Computed values

formula; space group; system; method; remark; γ_surf [J m-2]
Zr5Ge2 (zirconium germanide); C2/c; (100) facet; r²SCAN; -; 1.77
Ca3SnSe4; Pm-3m; (210) surface; r2SCAN+rVV10; -; 0.69
Ba8Hf3Ta4O24; I4/mmm; (110) surface; r²SCAN; -; 1.18
HgB4As4S; I-4; (112) facet; r2SCAN+rVV10; may be polar; 0.68
AgScCl4 (silver scandium chloride); Cmmm; (310) facet; r²SCAN; -; 0.11
RuTeS; Pbca; (100) facet; r2SCAN+rVV10; -; 1.28
ScRhTe (scandium rhodium telluride); P63mc; (11-22) facet; r²SCAN; may be polar; 1.13
LiBaAgSnS4; I-4; (001) facet; r2SCAN+rVV10; -; 0.60
CsBeNbSe4 (cesium beryllium niobium selenide); I-4; (110) facet; r²SCAN; -; 0.15
La2Po2O7; Fd-3m; (211) surface; r²SCAN; perhaps lowered by a distortion; 0.89
Cs3BiO; Cm; (201) surface; r2SCAN+rVV10; may be polar; 0.23
Ba3Sc2Te2O12; P42/mcm; (102) facet; r²SCAN; -; 1.20